Calculated properties

TaNb2O3 (P4/mmm), wavelength: 633, thickness: 10 by r2SCAN => plasma energy (minimum over polarisation directions) 5.22 eV, reflectivity at 633 nm 52 %, plasmonic quality factor −ε_1/ε_2 at 633 nm 0.00, CIELAB L* 79, colour coordinate a* -4, CIELAB b* 3
Na2CdSnO4 (Pmn21) by r²SCAN+rVV10 => average volume per atom 15.6 A^3/atom